Simulation summary

Within an optimally tuned hybrid (PBE-based), ZnCu3LiSi2S7 [Cc] is found to have a tuned amount of Fock exchange in the short range of 26.9 % and a spread of the Wannier function used for tuning of 0.65 Å². Within r²SCAN+rVV10, CuTe (cupric telluride) [P-3m1] is found to have a heat of formation of -0.06 eV atom⁻¹. Measurements on CuTe (Pmmn) find a formation enthalpy of -6 kcal/mol (298 K). Hf19C12Te5 [P3m1] was studied in r²SCAN, where its equilibrium crystal shape (ECS) elongation equals 1, its flatness of the equilibrium crystal habit equals 2.85, its dominant facet family's share of the equilibrium crystal shape (ECS) area equals 61 %, its weighted surface energy of the Wulff shape equals 1.08 J m⁻², its E_form (5 nm NP) equals -0.746 eV atom⁻¹ and its sphericity of the Wulff shape equals 0.72. Within r²SCAN+rVV10, InZn4Na3F12 [Pmc21] is found to have a volume of 12.0 A^3/atom.